DFT results

- the reaction Mo(CH2CHCH2)Cp(CO)2* → Mo(CH2CHCH2)Cp(CO)* + CO* on Mo(110) precovered with 11.4 O per nm², 1.75 nm² cell: optB88-vdW//rev-vdW-DF2 (remark: the same calculation in rev-vdW-DF2 missed its lab check on clean surfaces' barriers; the layer has a lower arrangement that the search missed; the layer rearranges into a higher form than its reference, and a lower one may exist; only an estimate, as no saddle converged) energy of the activated complex relative to the reactant in the gas phase -0.14 eV, difference in gas-referenced transition-state energy between the covered and clean surfaces (covered − clean) 4.36 eV
- reaction chd* → cyclo[CH2CHCHCHCHCH]* + H* on Rh(111) precovered with 1.9 (Cp) per nm², 1.57 nm² cell, chd: 1,3-cyclohexadiene: RPBE//rev-vdW-DF2 (remark: any barrier to entering the layer is left out) energy of the activated complex relative to the reactant in the gas phase 0.32 eV
- elementary step CH₃OH* → CH₃O* + H* on O-covered Ru(10-15) with 8.9 preadsorbed O atoms per nm², A = 1.35 nm²: r²SCAN+rVV10//rev-vdW-DF2 (remark: the same calculation in rev-vdW-DF2 missed its lab check on clean surfaces' barriers; the layer rearranges into a higher form than its reference, and a lower one may exist; the search may have missed a lower arrangement of the layer; any barrier to entering the layer is left out) energy of the activated complex relative to the reactant in the gas phase 0.33 eV